DFT-LDA gives W3TaMo2B2P2 [Pm, no. 6] (remark: doubtful: it includes the strain energy of another functional's geometry) a mixing enthalpy with respect to Amm2 W3Mo3B2P2 and Amm2 W3Ta3B2P2 of 8.199 meV/atom.